DFT results

Compound	Symmetry	Theory	Remark	Result
trigonal PtNbS2Se2	P3m1	GFN1-xTB (tight binding)	doubtful: it relaxed to a cell whose proportions differ from the given one's by over 8%; without LO-TO splitting	highest phonon wavenumber at q = 0 (without LO–TO splitting) 260 cm-1
Co2NiSi6	Immm	PW91	-	volume per atom 13 Å3/atom
PbSi3CGe3	R3m	PBEsol	-	DOS near EF (about ±0.2 eV) 0.211 states/eV per atom
tetragonal Ru-Co-Pt-Ni compound Ru4CoPtNi2	P4/mmm	r2SCAN	-	magnetic moment per atom 0.6 μB per atom